Simulation summary

r2SCAN-L run on hexagonal Ga1 Y1 Zn2 (P6_3/mmc), (10-10) slab, t_film = 11.1 Å finished: electron work function = 3.10 eV
DFT (r2SCAN) run on orthorhombic Ga1 Ru2 V2 (Cmcm), (110) slab, t_film = 11.9 Å finished: electron work function = 3.78 eV
HISS run on monoclinic Au2 Zn4 Zr3 (C2/m), (001) slab, t_film = 14.0 Å finished: electron work function = 4.26 eV
hybrid DFT (HSE06) run on tetragonal N1 Zr2 (I4_1/amd), (001) slab, t_film = 7.1 Å finished: electron work function = 3.29 eV
DFT (PBEsol) run on Bi1 Mn1 O4, (110)-oriented film, thickness: approx. 8 Å, indexing: ordered cell, substitution: Se for outermost O finished: electron work function = 5.21 eV
DFT (r2SCAN) run on orthorhombic Au7 Ga2 Zn2 (Imm2), (010) slab, t_film = 18.5 Å finished: electron work function = 4.73 eV
DFT (r2SCAN) run on cubic Ga1 Ir1 Mg1 Ti1 (F-43m), (110) slab, t_film = 19.7 Å finished: electron work function = 3.99 eV
DFT (LDA) run on BaAlSiF (P4/nmm), (100) surface, 16.8 Å film (remark: doubtful) finished: electron work function = 3.45 eV
DFT (PBEsol) run on tetragonal Al1 Zn1 Zr2 (I4/mmm), (100) slab, t_film = 4.3 Å finished: electron work function = 3.62 eV
TM run on trigonal Ni2 Si6 Ti1 (P-3m1), (10-10) slab, t_film = 12.8 Å finished: electron work function = 4.83 eV
hybrid DFT (HSE06) run on rhombohedral Al4 Ca1 Ir2 Rh1 (R-3m), (10-10) slab, t_film = 3.6 Å finished: electron work function = 3.88 eV
DFT (PBEsol) run on monoclinic Ir1 Pd1 Si2 (P2_1/m), (010) slab, t_film = 10.5 Å finished: electron work function = 4.80 eV
HSE12s run on Sc4TiO4Se4 (C2/m), (100) surface, 6.6 Å film finished: electron work function = 3.73 eV
DFT (r2SCAN) run on orthorhombic In2 Ni1 (Fddd), (010) slab, t_film = 11.7 Å finished: electron work function = 4.08 eV
hybrid DFT (HSE06) run on C5 Hf4 V1, (001)-oriented film, ~11 Å slab cut parallel to {100} of the cubic parent structure, with Ge occupying the outermost C sites finished: electron work function = 4.17 eV
AM05 run on Ag2Al (P4/nmm), (100) surface, 10.0 Å film finished: electron work function = 3.94 eV